Computed values

## PdInSn [F-43m]
DFT-PBEsol results
lowest optical phonon at the zone centre (negative if imaginary): 129.0 cm⁻¹

## NaN3 [I4/mcm]
DFT-PBEsol results
lowest optical phonon at the zone centre (negative if imaginary): 115.5 cm⁻¹
mean electronic relative permittivity: 2.854
long-wavelength refractive index (mean over directions): 1.689
birefringence (extraordinary less ordinary index): -0.317
experiment: NaN3 (R-3m): electronic permittivity 2.2, refractive index 1.38 (in the basal plane), size of the birefringence 0.36 (at 589 nm)

## Nb2RuAg [P4/mmm], on the lattice of Nb2RuNi
DFT-PBEsol results
lowest optical phonon at the zone centre (negative if imaginary): 168.2 cm⁻¹

## WNbFe [Imma]
DFT-HSE06 results
remark: doubtful
lowest optical phonon at the zone centre (negative if imaginary): 90.16 cm⁻¹

## monoclinic InVO4 [C2/m]
DFT-r2SCAN results
lowest optical phonon at the zone centre (negative if imaginary): 41.18 cm⁻¹
mean electronic relative permittivity: 3.847
long-wavelength refractive index (mean over directions): 1.961

## WPtNi [P4/nmm]
PET-OMat-S (machine-learned potential) results
lowest optical phonon at the zone centre (negative if imaginary): 48.38 cm⁻¹

## Ga6AlAsSb6 [Imm2], +0.5% uniaxial strain along [100]
PET-OMAD-S (machine-learned potential) results
lowest optical phonon at the zone centre (negative if imaginary): 36.66 cm⁻¹

## BiRhI6 [C2]
HSE06+D3(BJ) results
lowest optical phonon at the zone centre (negative if imaginary): 20.83 cm⁻¹

## tetragonal Mn3Ga, +2% uniaxial strain along [001], other dimensions held
DFT-r2SCAN results
lowest optical phonon at the zone centre (negative if imaginary): 175.7 cm⁻¹

## SrPtCuZn [R3m], +2.4% uniaxial strain along [1-100], other dimensions held
PET-OMat-S (machine-learned potential) results
lowest optical phonon at the zone centre (negative if imaginary): 61.58 cm⁻¹

## AsSeBr [P21/m]
DFT (LDA) results
lowest optical phonon at the zone centre (negative if imaginary): 69.02 cm⁻¹

## fluorite-type AuIn2, +1.5% uniaxial strain along [110], other dimensions held
optB88-vdW results
lowest optical phonon at the zone centre (negative if imaginary): 103.1 cm⁻¹

## Cu4S3O [I-42m], at 5 GPa
DFT-HSE06 results
lowest optical phonon at the zone centre (negative if imaginary): 99.46 cm⁻¹

## TiAs2S6 [R3], -0.75% biaxial strain in the (0001) plane
HSE06+D3 results
lowest optical phonon at the zone centre (negative if imaginary): 96.22 cm⁻¹

## Cd4Zn3S7 [R3m]
DFT-r2SCAN results
lowest optical phonon at the zone centre (negative if imaginary): 25.19 cm⁻¹
mean lattice thermal conductivity at 300 K: 6.444 W/(m K)
lattice thermal conductivity across the c axis at 300 K: 6.997 W/(m K)
lattice thermal conductivity along the c axis at 300 K: 5.338 W/(m K)
mean lattice thermal conductivity at 300 K with a single isotope of each element: 6.641 W/(m K)

## Na2LiGaF6 [Fm-3m]
DFT-PBEsol results
lowest optical phonon at the zone centre (negative if imaginary): -118.6 cm⁻¹
mean electronic relative permittivity: 2.076
long-wavelength refractive index (mean over directions): 1.441
birefringence (extraordinary less ordinary index): 0.000